DFT results

H₃PO₄-mediated Si–N bond cleavage in the Si(NH₂)₃-NH₂ cluster model of SiN_x in water, microsolvated by 4 extra waters, 1 mol/L etchant, associative route by ωB97M-V/C-PCM//B3LYP-D4 (remark: this method missed its lab check) => TS4 Gibbs free energy w.r.t. reactants at infinite separation (Si–O bond making, 25 °C) -6.9 kJ/mol, Gibbs free energy change from the separated reactants to the fourth intermediate (an adduct) at 25 °C -86.3 kJ/mol, free energy of the fifth transition state (hydrogen transfer) with respect to the isolated reactants at 25 °C -61.9 kJ/mol, Gibbs energy change from the separated reactants to the fifth intermediate (adduct) at 25 °C -98.7 kJ/mol, Gibbs energy ΔG of transition state 6 (silicon–nitrogen bond cleavage) at 25 °C referenced to the reactants at infinite separation -54.0 kJ/mol, Gibbs free energy of the product complex relative to the separated reactants at 25 °C -118.1 kJ/mol
the aqueous cleavage of the B-N bond of B(NH2)2-NHB(NH2)2 (a cluster model of boron nitride) by acid hydrolysis with H3O⁺, 3 further explicit waters, etchant at 1 mol/L, associative path by LC-ωPBE-D3(BJ)/SMD//B3LYP-D4 (remark: this method missed its lab check; in ωB97M-V/SMD it lies below a neighboring minimum, so is no barrier from that side) => fourth transition-state free energy with respect to infinitely separated reactants (hydrogen transfer, 25 °C) -37.9 kJ/mol, free energy of the fifth transition state (hydrogen transfer) with respect to the isolated reactants at 25 °C -37.7 kJ/mol
the aqueous cleavage of the Si-N bond of Si(OSiH3)(NH2)2-NHSiH3 (a cluster model of silicon oxynitride) by H2F3⁻, 3 further explicit waters, etchant at 1 mol/L, associative path by PBE0-D3(BJ)/SMD//B3LYP-D4 (remark: this method missed its lab check; in ωB97M-V/SMD it lies below a neighboring minimum, so is no barrier from that side) => fourth transition-state free energy with respect to infinitely separated reactants (hydrogen transfer, 25 °C) -43.1 kJ/mol
HF/H₃O⁺ cleavage of the Si-O bond in Si(CH₂CH₂CF₃)(OH)₂-OSiH₃, a cluster model of a low-k film or silane monolayer, in aqueous solution, explicit solvation by 3 extra waters, 1 molar etchant in preassociated form, associative channel by ωB97M-V/SMD//B3LYP-D4 (remark: this method missed its lab check) => free energy of the Si–O bond-breaking transition state TS4 relative to the isolated reactants at 25 °C 43.8 kJ/mol, Gibbs free energy of the product complex relative to the separated reactants at 25 °C 17.4 kJ/mol
Si–N bond cleavage by aqueous OH⁻ in the silicon nitride cluster model Si(NH₂)₂(OH)-NHSiH₃, microsolvated by 6 extra waters, 1 mol/L etchant, associative route by LC-ωPBE-D3(BJ)/SMD//B3LYP-D4 (remark: this method missed its lab check) => fourth transition-state free energy with respect to infinitely separated reactants (hydrogen transfer, 25 °C) 22.5 kJ/mol, Gibbs free energy change from the separated reactants to the fourth intermediate (an adduct) at 25 °C 16.0 kJ/mol, G(TS5) − G(separated reactants) for Si–N scission and H transfer at 25 °C 19.3 kJ/mol, Gibbs free energy of the product complex relative to the separated reactants at 25 °C -30.2 kJ/mol
cleavage of the Si–O bond by aqueous OH⁻ in the SiF₃-OSi(OH)₃ cluster model of SiO₂, microsolvated by 4 extra waters, 1 mol/L etchant, associative route by LC-ωPBE-D3(BJ)/SMD//B3LYP-D4 (remark: this method missed its lab check) => TS4 free energy relative to the separate reactants at 25 °C (Si-O breaks, 2 H transfers) -24.3 kJ/mol, Gibbs free energy of the product complex relative to the separated reactants at 25 °C -74.9 kJ/mol
H₃PO₄-aided aqueous reaction of water with the SiCN model cluster SiF₃-N(CH₃)₂ that breaks the Si–N bond, microsolvated by 3 extra waters, 1 mol/L etchant, associative route by r²SCAN-D4/SMD//B3LYP-D4 (remark: this method missed its lab check; no saddle was found, so a constrained structure stands in for it) => free energy of the Si–N bond-breaking transition state TS4 relative to the isolated reactants at 25 °C -13.8 kJ/mol
cleavage of the Si–N bond by aqueous H₂F₃⁻ in the Si(CH₃)(NH₂)₂-NHSiH₃ cluster model of SiCN, microsolvated by 3 extra waters, 1 mol/L etchant, associative route by LC-ωPBE-D3(BJ)/SMD//B3LYP-D4 (remark: this method missed its lab check; in ωB97M-V/SMD it lies below a neighboring minimum, so is no barrier from that side) => fourth transition-state free energy with respect to infinitely separated reactants (hydrogen transfer, 25 °C) -28.1 kJ/mol
aqueous-phase reaction of HF₂⁻ and NH₄⁺ with the silicon cluster model SiH₂(OH)-SiH₃ that breaks the Si–Si bond, explicit solvation by 3 extra waters, 1 molar etchant in preassociated form, associative channel by ωB97M-V/SMD//B3LYP-D4 (remark: this method missed its lab check; in ωB97M-V/SMD it lies below a neighboring minimum, so is no barrier from that side) => fourth transition-state free energy with respect to infinitely separated reactants (hydrogen transfer, 25 °C) 41.7 kJ/mol
Si-O scission by HF(aq) in SiF₃-OTi(OH)₃ (Ti silicate cluster), microsolvated by 3 extra waters, 1 mol/L etchant, associative route by r²SCAN-D4/SMD//B3LYP-D4 (remark: this method missed its lab check; in ωB97M-V/SMD it lies below a neighboring minimum, so is no barrier from that side; includes the metal's uptake of water; the metal may hold too few waters; forms with a further bridge, which can be much lower, were left out) => fourth transition-state free energy with respect to infinitely separated reactants (hydrogen transfer, 25 °C) -5.6 kJ/mol
Si(OH)F₂-OSi(OH)₃ + NH₄⁺/F⁻ (aqueous Si–O cleavage, SiO₂ cluster model), explicit solvation by 3 extra waters, 1 molar etchant in preassociated form, associative channel by ωB97M-V/SMD//B3LYP-D4 (remark: this method missed its lab check; in ωB97M-V/SMD it lies below a neighboring minimum, so is no barrier from that side) => free energy of the Si–O bond-breaking transition state TS4 relative to the isolated reactants at 25 °C 26.0 kJ/mol